Simulation summary

compound, symmetry, case, theory, n(589 nm), Δn at 589 nm
orthorhombic LiTaMoO₆, P2₁2₁2, "gap: HSE06, wavelength: 589, thickness: 500", "r2SCAN+rVV10 with independent particles and HSE06's gap, at 589 nm", 2.22, 0.105